* CdBeSSe (space group Pmm2): DFT (PBEsol) min. optical phonon freq. at Γ (imag. as negative) 82.96 cm⁻¹, direction-averaged optical dielectric constant 6.516, long-wavelength refractive index n∞ averaged over polarisation directions 2.553